compound; symmetry; method; computed DD-RSH-CAM Eg(min. direct) − Eg(fundamental) [eV]
HgZn2Se3; Cc; DD-RSH-CAM with spin-orbit coupling; 0.00